When Zn2Rh2LaB [P4/mmm] is calculated with DFT-r2SCAN, the real part of the dielectric function at 633 nm is 5.1 and the imaginary dielectric function ε_2(633 nm) is 16.

When PtTiP [P-62m] is calculated with DFT-r2SCAN, the real part of the dielectric function at 633 nm is 9.3 and the imaginary dielectric function ε_2(633 nm) is 25.

We ran DFT-r2SCAN on L12 Tl3Tb and found that its real part of the dielectric function at 633 nm is -19 and its imaginary dielectric function ε_2(633 nm) is 20.

We ran DFT-r2SCAN on Co3Sn2S2 [R-3m] and found that its real part of the dielectric function at 633 nm is 9.9 and its imaginary dielectric function ε_2(633 nm) is 15.